Calculated properties

Q: What does r2SCAN give for pyrite-type RuS2 (Pa-3)?
A: The dominant Raman mode frequency is 369 cm⁻¹, the strongest Raman peak area as % of total spectral area is 57, the scattering efficiency per unit path length and solid angle of the strongest Raman peak is 4500 ×10⁻⁹ per cm per sr, the spectrally integrated Raman efficiency (all bands) is 7800 ×10⁻⁹ per cm per sr and the average electronic dielectric constant is 14.44.

Q: What does r2SCAN+rVV10 and r2SCAN give for Mg<sub>2</sub>CdZnSe<sub>4</sub> (I-42m)?
A: The dominant Raman mode frequency is 63 cm⁻¹, the strongest Raman peak area as % of total spectral area is 51, the scattering efficiency per unit path length and solid angle of the strongest Raman peak is 190 ×10⁻⁹ per cm per sr, the spectrally integrated Raman efficiency (all bands) is 380 ×10⁻⁹ per cm per sr and the average electronic dielectric constant is 5.21.

Task: estimate the r2SCAN+rVV10 and r2SCAN result for Mg<sub>3</sub>Sb<sub>2</sub> (P-3m1).
Answer: dominant Raman mode frequency 123 cm⁻¹, strongest Raman peak area as % of total spectral area 60, scattering efficiency per unit path length and solid angle of the strongest Raman peak 7000 ×10⁻⁹ per cm per sr, spectrally integrated Raman efficiency (all bands) 12000 ×10⁻⁹ per cm per sr and average electronic dielectric constant 11.26

Q: What does r2SCAN+rVV10 and r2SCAN give for Ga2Te5 (Cmc21)?
A: The dominant Raman mode frequency is 116 cm⁻¹, the strongest Raman peak area as % of total spectral area is 26, the scattering efficiency per unit path length and solid angle of the strongest Raman peak is 43000 ×10⁻⁹ per cm per sr, the spectrally integrated Raman efficiency (all bands) is 170000 ×10⁻⁹ per cm per sr and the average electronic dielectric constant is 12.99.

Task: estimate the r2SCAN result for CdTiO<sub>3</sub> (Pmc2<sub>1</sub>).
Answer: dominant Raman mode frequency 195 cm⁻¹, strongest Raman peak area as % of total spectral area 15, scattering efficiency per unit path length and solid angle of the strongest Raman peak 1700 ×10⁻⁹ per cm per sr, spectrally integrated Raman efficiency (all bands) 11000 ×10⁻⁹ per cm per sr and average electronic dielectric constant 6.20

Q: What does r2SCAN give for Dy3GaO6 (Cmc21)?
A: The dominant Raman mode frequency is 649 cm⁻¹, the strongest Raman peak area as % of total spectral area is 16, the scattering efficiency per unit path length and solid angle of the strongest Raman peak is 43 ×10⁻⁹ per cm per sr, the spectrally integrated Raman efficiency (all bands) is 270 ×10⁻⁹ per cm per sr and the average electronic dielectric constant is 3.88.

Q: What does r2SCAN+rVV10 and r2SCAN give for Sb4Se3S3 (Pmc21)?
A: The dominant Raman mode frequency is 207 cm⁻¹, the strongest Raman peak area as % of total spectral area is 20, the scattering efficiency per unit path length and solid angle of the strongest Raman peak is 27000 ×10⁻⁹ per cm per sr, the spectrally integrated Raman efficiency (all bands) is 140000 ×10⁻⁹ per cm per sr and the average electronic dielectric constant is 13.53.

Task: estimate the r2SCAN result for ZnP2O6 (Cc).
Answer: dominant Raman mode frequency 1206 cm⁻¹, strongest Raman peak area as % of total spectral area 20, scattering efficiency per unit path length and solid angle of the strongest Raman peak 33 ×10⁻⁹ per cm per sr, spectrally integrated Raman efficiency (all bands) 160 ×10⁻⁹ per cm per sr and average electronic dielectric constant 2.48

Task: estimate the r2SCAN result for Mg<sub>2</sub>InSbN<sub>4</sub> (Pmn2<sub>1</sub>).
Answer: dominant Raman mode frequency 685 cm⁻¹, strongest Raman peak area as % of total spectral area 31, scattering efficiency per unit path length and solid angle of the strongest Raman peak 400 ×10⁻⁹ per cm per sr, spectrally integrated Raman efficiency (all bands) 1300 ×10⁻⁹ per cm per sr and average electronic dielectric constant 5.46

Q: What does r2SCAN give for C40 CrSi2 (P6222)?
A: The dominant Raman mode frequency is 273 cm⁻¹, the strongest Raman peak area as % of total spectral area is 32, the scattering efficiency per unit path length and solid angle of the strongest Raman peak is 4000 ×10⁻⁹ per cm per sr, the spectrally integrated Raman efficiency (all bands) is 12000 ×10⁻⁹ per cm per sr and the average electronic dielectric constant is 26.78.
Measurements on it find an electronic permittivity of 30.

Q: What does r2SCAN+rVV10 and r2SCAN give for GaSiPS (P3m1)?
A: The dominant Raman mode frequency is 213 cm⁻¹, the strongest Raman peak area as % of total spectral area is 56, the scattering efficiency per unit path length and solid angle of the strongest Raman peak is 2700 ×10⁻⁹ per cm per sr, the spectrally integrated Raman efficiency (all bands) is 4900 ×10⁻⁹ per cm per sr and the average electronic dielectric constant is 7.11.

Task: estimate the r2SCAN result for BaW<sub>2</sub>TeO<sub>9</sub> (P2<sub>1</sub>).
Answer: dominant Raman mode frequency 951 cm⁻¹, strongest Raman peak area as % of total spectral area 17, scattering efficiency per unit path length and solid angle of the strongest Raman peak 290 ×10⁻⁹ per cm per sr, spectrally integrated Raman efficiency (all bands) 1700 ×10⁻⁹ per cm per sr and average electronic dielectric constant 4.16